Calculated properties

Calculations on the product complex of the gas-phase ligand exchange TiH(N(CH3)2)2Cl + SiH4 → TiH2(N(CH3)2)2 + SiH3Cl (singlet) with ωB97X-D3(BJ) yield an entropy minus the summed entropies of the isolated reactants, all at 1 bar and 298 K of -152.0 J/(mol K), an internuclear distance R(Ti–Si) of the additional bond between the two reactant fragments of 2.73 Å, a Ti-Si MBO (additional reactant–reactant bond) of 0.44, an internuclear distance R(Ti–H) of the additional bond between the two reactant fragments of 1.86 Å, a Ti-H MBO (additional reactant–reactant bond) of 0.32 and a net Hirshfeld charge on the first reactant moiety of 0.00 e. Calculations on an intermediate of the gas-phase ligand exchange PtH(CH3)2Cp + AlH3 → PtH2(CH3)Cp + AlH2(CH3) (singlet, with both the old and the new bonds) with ωB97X-D3(BJ) yield an entropy minus the summed entropies of the isolated reactants, all at 1 bar and 298 K of -156.5 J/(mol K), an internuclear distance R(Pt–Al) of the additional bond between the two reactant fragments of 2.50 Å, a Pt-Al MBO (additional reactant–reactant bond) of 0.45, an internuclear distance R(H–Al) of the additional bond between the two reactant fragments of 1.98 Å, a H-Al MBO (additional reactant–reactant bond) of 0.15 and a net Hirshfeld charge on the first reactant moiety of 0.10 e. Calculations on the pre-reactive complex in the gas-phase reaction of MoI4 with (CH3)2NNH2 forming Mo(CH3N(CH3)NH)I3 and HI (in the S = 1 spin state) with ωB97X-D3(BJ) yield an entropy minus the summed entropies of the isolated reactants, all at 1 bar and 298 K of -179.4 J/(mol K), a net Hirshfeld charge on the first reactant moiety of -0.42 e and a net spin population (α − β) on the first reactant moiety of 1.97. Calculations on the product complex of the gas-phase silylation NiCp(NO) + SiH4 → Ni(SiH3)(NO) + CpH (total electron spin 0) with ωB97X-D3(BJ) (remark: spin-contaminated) yield an entropy minus the summed entropies of the isolated reactants, all at 1 bar and 298 K of -114.6 J/(mol K), an internuclear distance R(N–Si) of the additional bond between the two reactant fragments of 2.88 Å, a N-Si MBO (additional reactant–reactant bond) of 0.19, a net Hirshfeld charge on the first reactant moiety of 0.10 e and an absolute net spin density on the first-reactant fragment of 0.04. Calculations on an intermediate in the gas-phase protonolysis reaction Pt(CH3O)F5 + CH3OH → Pt(CH3O)2F4 + HF (triplet, whose only reacting bonds are the old Pt-F and the new H-F) with ωB97X-D3(BJ) (remark: a species has a lower, rearranged form) yield an entropy minus the summed entropies of the isolated reactants, all at 1 bar and 298 K of -137.3 J/(mol K). With ωB97X-D3(BJ), we obtain for the post-reaction complex of the ligand exchange Hf(CH3)2F2 + Al(CH3)3 → Hf(CH3)3F + Al(CH3)2F in the gas phase (total electron spin 0) an entropy minus the summed entropies of the isolated reactants, all at 1 bar and 298 K of -186.5 J/(mol K), an internuclear distance R(Hf–C) of the additional bond between the two reactant fragments of 2.74 Å, a Hf-C MBO (additional reactant–reactant bond) of 0.23 and a net Hirshfeld charge on the first reactant moiety of -0.10 e. With ωB97X-D3(BJ), we obtain for the reactant adduct in the vapor-phase protolysis step TaI5 + CH3CH2OH → Ta(CH3CH2O)I4 + HI (total electron spin 0) an entropy minus the summed entropies of the isolated reactants, all at 1 bar and 298 K of -158.5 J/(mol K) and a net Hirshfeld charge on the first reactant moiety of -0.21 e. Calculations on an intermediate of the gas-phase ligand exchange Cu(acac)2 + Al(C2H5)3 → Cu(C2H5)(acac) + Al(C2H5)2(acac) (doublet, with both the old and the new bonds; acac: acetylacetonate) with ωB97X-D3(BJ) yield an entropy minus the summed entropies of the isolated reactants, all at 1 bar and 298 K of -202.2 J/(mol K), an internuclear distance R(Cu–Al) of the additional bond between the two reactant fragments of 2.65 Å, a Cu-Al MBO (additional reactant–reactant bond) of 0.13, an internuclear distance R(Cu–H) of the additional bond between the two reactant fragments of 2.06 Å, a Cu-H MBO (additional reactant–reactant bond) of 0.12 and a net Hirshfeld charge on the first reactant moiety of 0.22 e. With ωB97X-D3(BJ), we obtain for the reactant adduct in the vapor-phase protolysis step Ru(OH)2F3 + H2O → Ru(OH)3F2 + HF (spin multiplicity 2) an entropy minus the summed entropies of the isolated reactants, all at 1 bar and 298 K of -135.5 J/(mol K), an internuclear distance R(H–O) of the additional bond between the two reactant fragments of 1.53 Å, a H-O MBO (additional reactant–reactant bond) of 0.24, a net Hirshfeld charge on the first reactant moiety of -0.12 e and a net spin population (α − β) on the first reactant moiety of 0.99. Calculations on the product complex of the gas-phase abstraction Si(CH3)3(N(CH3)2) + O → Si(CH3)3(N(CH2)(CH3)) + OH (in the S = 1 spin state) with ωB97X-D3(BJ) yield an entropy minus the summed entropies of the isolated reactants, all at 1 bar and 298 K of -105.4 J/(mol K), a net Hirshfeld charge on the first reactant moiety of 0.20 e and a net spin population (α − β) on the first reactant moiety of 1.01. With ωB97X-D3(BJ), we obtain for the exit-channel complex of the gas-phase reaction Co(acac)2 + SiCl4 → Co(acac)Cl + SiCl3OC(CH3)(CHC(CH3)(O)) (quartet; acac: acetylacetonate) an entropy minus the summed entropies of the isolated reactants, all at 1 bar and 298 K of -165.8 J/(mol K), an internuclear distance R(Co–Cl) of the additional bond between the two reactant fragments of 2.39 Å, a Co-Cl MBO (additional reactant–reactant bond) of 0.44, a net Hirshfeld charge on the first reactant moiety of 0.29 e and a net spin population (α − β) on the first reactant moiety of 2.85. With ωB97X-D3(BJ), we obtain for the reactant complex (RC) for the ligand-exchange reaction ScCl3 + BBr3 → ScBrCl2 + BBr2Cl in the gas phase (total electron spin 0) an entropy minus the summed entropies of the isolated reactants, all at 1 bar and 298 K of -147.8 J/(mol K) and a net Hirshfeld charge on the first reactant moiety of -0.31 e. Calculations on the reactant adduct in the vapor-phase protolysis step Ti(OH)F3 + H2O → Ti(OH)2F2 + HF (total electron spin 0) with ωB97X-D3(BJ) yield an entropy minus the summed entropies of the isolated reactants, all at 1 bar and 298 K of -146.8 J/(mol K) and a net Hirshfeld charge on the first reactant moiety of -0.21 e. Calculations on the reactant complex (RC) for the ligand-exchange reaction WO(C2H5)F3 + Zn(C2H5)2 → WO(C2H5)2F2 + Zn(C2H5)F in the gas phase (total electron spin 0) with ωB97X-D3(BJ) yield an entropy minus the summed entropies of the isolated reactants, all at 1 bar and 298 K of -182.0 J/(mol K) and a net Hirshfeld charge on the first reactant moiety of 0.04 e. With ωB97X-D3(BJ), we obtain for the product complex of the gas-phase ligand exchange GeH4 + Al(N(CH3)2)3 → GeH3N(CH3)2 + AlH(N(CH3)2)2 (total electron spin 0) an entropy minus the summed entropies of the isolated reactants, all at 1 bar and 298 K of -154.6 J/(mol K), an internuclear distance R(Ge–N) of the additional bond between the two reactant fragments of 2.80 Å, a Ge-N MBO (additional reactant–reactant bond) of 0.13 and a net Hirshfeld charge on the first reactant moiety of -0.01 e. Calculations on the product complex of the gas-phase protolysis Hf(N(CH3)2)4 + (CH3)2NNH2 → Hf(CH3N(CH3)NH)(N(CH3)2)3 + HN(CH3)2 (total electron spin 0) with ωB97X-D3(BJ) yield an entropy minus the summed entropies of the isolated reactants, all at 1 bar and 298 K of -216.9 J/(mol K) and a net Hirshfeld charge on the first reactant moiety of 0.00 e. With ωB97X-D3(BJ), we obtain for the reactant complex of the gas-phase ligand exchange Ru(CH3)Cp(CO)2 + AlCl3 → Ru(CH3)Cl(CO)2 + AlCpCl2 (total electron spin 0) an entropy minus the summed entropies of the isolated reactants, all at 1 bar and 298 K of -169.7 J/(mol K), an internuclear distance R(O–Al) of the additional bond between the two reactant fragments of 1.97 Å, an O-Al MBO (additional reactant–reactant bond) of 0.49 and a net Hirshfeld charge on the first reactant moiety of 0.27 e. Calculations on the reactant complex (RC) for the ligand-exchange reaction InH2F + AlH3 → InH3 + AlH2F in the gas phase (total electron spin 0) with ωB97X-D3(BJ) yield an entropy minus the summed entropies of the isolated reactants, all at 1 bar and 298 K of -138.5 J/(mol K), an internuclear distance R(In–Al) of the additional bond between the two reactant fragments of 2.72 Å, an In-Al MBO (additional reactant–reactant bond) of 0.34, an internuclear distance R(H–Al) of the additional bond between the two reactant fragments of 1.75 Å, a H-Al MBO (additional reactant–reactant bond) of 0.53 and a net Hirshfeld charge on the first reactant moiety of 0.03 e. With ωB97X-D3(BJ), we obtain for the reactant adduct in the vapor-phase protolysis step InF3 + CH3SH → In(CH3S)F2 + HF (total electron spin 0) an entropy minus the summed entropies of the isolated reactants, all at 1 bar and 298 K of -141.2 J/(mol K) and a net Hirshfeld charge on the first reactant moiety of -0.36 e. With ωB97X-D3(BJ), we obtain for the pre-reactive complex for the silylation reaction InF3 + SiHCl3 → In(SiCl3)F2 + HF in the gas phase (total electron spin 0) an entropy minus the summed entropies of the isolated reactants, all at 1 bar and 298 K of -142.4 J/(mol K), an internuclear distance R(In–Cl) of the additional bond between the two reactant fragments of 2.63 Å, an In-Cl MBO (additional reactant–reactant bond) of 0.32 and a net Hirshfeld charge on the first reactant moiety of -0.25 e. With ωB97X-D3(BJ), we obtain for an intermediate of the gas-phase ligand exchange Sc(Me-amd)Cp2 + SiH2Cl2 → ScCp2Cl + SiH2ClN(C(CH3)(NCH3))(CH3) (singlet, with both the old and the new bonds; Me-amd: N,N'-dimethylacetamidinate) an entropy minus the summed entropies of the isolated reactants, all at 1 bar and 298 K of -221.0 J/(mol K) and a net Hirshfeld charge on the first reactant moiety of 0.19 e. Calculations on the product complex of the gas-phase ligand exchange Pt(MeCp)(CH3)3 + SiH(CH3)3 → PtH(MeCp)(CH3)2 + Si(CH3)4 (total electron spin 0) with ωB97X-D3(BJ) yield an entropy minus the summed entropies of the isolated reactants, all at 1 bar and 298 K of -155.2 J/(mol K) and a net Hirshfeld charge on the first reactant moiety of -0.04 e. Calculations on the reactant complex of the gas-phase oxidative addition Ru(cod)(CO)2 + HCl → RuH(cod)Cl(CO)2 (singlet; cod: 1,5-cyclooctadiene) with ωB97X-D3(BJ) yield an entropy minus the summed entropies of the isolated reactants, all at 1 bar and 298 K of -133.3 J/(mol K) and a net Hirshfeld charge on the first reactant moiety of 0.13 e.